Crystal, Space group, System, Theory, Remark, Result
Ti4N3SO, Cm, -0.8% (001) biaxial strain, r²SCAN, -, longest N–X distance (X = first-shell neighbor) 2.178 Å; ε_⊥ (normal to the (001) plane) 0.496 %
BaMn2NP, Cmcm, under 10 GPa pressure, PBEsol, not the ground state, longest N–X distance (X = first-shell neighbor) 1.784 Å; ΔV/V_0 -6.675 %
tantalum(V) nitride (Ta3N5), Cmcm, +1% (100) biaxial strain, r²SCAN, -, longest N–X distance (X = first-shell neighbor) 2.278 Å; ε_⊥ (normal to the (100) plane) -0.938 %
C3H8ClNO4, P21/c, at 3 GPa, HSE06+D3, -, longest N–X distance (X = first-shell neighbor) 1.027 Å; ΔV/V_0 -11.99 %
C7H6FN3O4S2, P1, +2.4% (001) biaxial strain, HSE06+D3, -, longest N–X distance (X = first-shell neighbor) 1.295 Å
HfZrN2, C2/m, +1% (001) biaxial strain, r²SCAN, -, longest N–X distance (X = first-shell neighbor) 2.337 Å; ε_⊥ (normal to the (001) plane) -0.764 %
β-NaFeO2-type magnesium silicon nitride, -, "ε_[001] = -0.8%, uniaxial", HSE06, -, longest N–X distance (X = first-shell neighbor) 1.755 Å; mean transverse strain ε_trans 0.168 %
C6H2Br2N2O, P212121, under 1 GPa pressure, r²SCAN+D3(BJ), -, longest N–X distance (X = first-shell neighbor) 1.365 Å; ΔV/V_0 -6.951 %
C14H14N4O4, P-1, -1.5% biaxial strain in the (001) plane, r²SCAN+D3(BJ), -, longest N–X distance (X = first-shell neighbor) 1.415 Å; ε_⊥ (normal to the (001) plane) 2.112 %
Zr3AlN, Cmcm, +1.6% (010) biaxial strain, r²SCAN, -, longest N–X distance (X = first-shell neighbor) 2.338 Å; ε_⊥ (normal to the (010) plane) -1.240 %
C14H14Cl2N2O4Pt, C2/c, under 1.5 GPa pressure, HSE06+D3, -, longest N–X distance (X = first-shell neighbor) 1.340 Å; ΔV/V_0 -8.268 %
La2Ni4Sb2CN, C2/m, -0.75% uniaxial strain along [010], r²SCAN, -, longest N–X distance (X = first-shell neighbor) 1.913 Å; mean transverse strain ε_trans 0.260 %